Task: estimate the r2SCAN+rVV10 result for CsRb3Sn4I12 (space group Im-3).
Answer: ρ_calc 4.39 g/cc and cohesive energy E_c 2.74 eV/atom

Task: estimate the r2SCAN+rVV10 result for NaBiMo2O8 (space group I-4).
Answer: atomic volume 13 Å³ per atom

Q: What does DFT-HSE06 give for Mg3AsN (space group I4/mcm)?
A: The calculated direct band gap is 2.24 eV and the calculated band gap including spin-orbit coupling is 2.17 eV.

Q: What does DFT-r2SCAN give for Nb2MoO8 (space group P1)?
A: The incompressibility is 140 GPa.

Q: What does DFT-r2SCAN give for Nb2Ni7 (space group C2/m)?
A: The atomic volume is 12 Å³ per atom.

Q: What does DFT-r2SCAN give for Zr2Co2Ga3Al7 (space group Cmm2)?
A: The incompressibility is 121 GPa.

Q: What does RPA, on RPBE's structures give for the (130) surface of ZrIrZn (space group Cmcm)?
A: The hydrogen adsorption energy in the random phase approximation is -0.61 eV, the RPA adsorption energy of CO is -1.27 eV and the adsorption energy difference (H minus CO) in the random phase approximation is 0.65 eV.

Task: estimate the DFT-r2SCAN result for Li6PbCd2O6 (space group R-3).
Answer: Wulff-shape surface energy Σγ_hkl A_hkl/ΣA_hkl 0.48 J m-2, flatness of the equilibrium crystal habit 1, elongation of the Wulff shape 1.2 and formation energy ΔE_f for a 5 nm crystallite -1.575 eV/atom

Task: estimate the r2SCAN+rVV10 result for a (110)-oriented Cd4ZnBe3S8 surface (space group P1).
Answer: surface formation energy 0.6 J m-2

Task: estimate the r2SCAN+rVV10 result for K2Ag(HF2)I2 (space group C2221).
Answer: modulus of elasticity in shear 9 GPa and elastic modulus (E) 23 GPa

Task: estimate the DFT-r2SCAN result for the point defect V_Fe⁰ in Fe7Al2Si4 (space group P6/mmm) (iron chemical potential at its upper limit).
Answer: E_f 0.2 eV

Q: What does r2SCAN+rVV10 give for K3Ir9In3Sn8 (space group R-3m)?
A: The atomic volume is 24 Å³ per atom.

Q: What does DFT-HSE06 give for La3O4Cl (space group P4/mmm)?
A: The calculated direct band gap is 4.22 eV.

Task: estimate the HSE06 with spin-orbit coupling result for ordered Mg0.2Hg0.8Te (space group I-4m2).
Answer: calculated band gap 0.2 eV

Task: estimate the DFT-r2SCAN result for the (22-1) surface of CdGa7Al7PbAs16 (space group C2).
Answer: surface formation energy 0.7 J m-2

Task: estimate the DFT-r2SCAN result for Ca2BiVO6 (space group Cmc21).
Answer: ΔE_f -2.7 eV/atom